Simulation summary

DFT-r2SCAN gives S impurity at the Σ5 (310)[001] symmetric tilt grain boundary in face-centered cubic Cu (one solute atom per 0.81 nm²) (remark: only its sign was checked against measurements) a Rice-Wang ΔW_sep per solute, no solute migration to a better surface site after cleavage (< 0 embrittling) of -1.65 eV and a solute-induced change in work of separation, without solute migration to a more stable surface site of -0.33 J m-2.
DFT-PBEsol predicts that Si substituted for Al at the (211) twin boundary of θ-phase CuAl₂ (one solute atom per 0.74 nm²) (remark: not checked against measurements) has a Rice-Wang ΔW_sep per solute, most favorable free-surface site on either side of the fracture (< 0 embrittling) of -0.01 eV.